First-principles data

When Al7Fe8Pt [Fd-3m] (large pair separation) is calculated with EAM (force field) (remark: doubtful: the cells may differ in a second way, such as a distortion that only some of them made, so their differences needn't come from the stated change), the pair interaction energy (negative = attractive) is -0.004 eV.

When Sc4BBi2 [I4/mmm] is calculated with DFT (r2SCAN), the electronic DOS in a window of about ±0.2 eV centered on the Fermi energy is 0.675 states/eV per atom.

When a neutral S-on-Se antisite in Sc4SeS3 [Cmmm] (32-atom cell, from the pure elements) is calculated with DFT (LDA) (remark: doubtful: it includes the strain energy of another functional's geometry), the E_form is -0.57 eV.

When Rb-site K in Br6CrLiRb2 [P-3m1] (1 in every 6 substituted) is calculated with r2SCAN+rVV10, the calculated largest energy gap near the Fermi level is 2.080 eV and the calculated energy gap between occupied and unoccupied states is 2.080 eV.

We ran DFT (r2SCAN) on Ca2La2Ag8Si7Ge [I4/mmm] (close pair) and found that its electronic DOS in a window of about ±0.4 eV centered on the Fermi energy is 0.268 states/eV per atom and its pair interaction energy (negative = attractive) is -0.019 eV.

When Ge-site Fe (5-fold site) in Ge3Ru2 [P-4c2] (1 in every 24 substituted) is calculated with hybrid DFT (HSE06) (remark: doubtful: it includes the strain energy of another functional's geometry), the substitutional energy is 1.99 eV.

When a (100) slab of Cu3NiPt2 [C2/m] (11.7 Å thin film) is calculated with GAM (remark: doubtful: it includes the strain energy of another functional's geometry), the surface formation energy is 1.74 J/m².

When a neutral vacancy on the S sublattice in Ag2STe [Pc] (32-atom supercell, elemental reference states) is calculated with DFT (PBEsol), the E_form is 0.66 eV.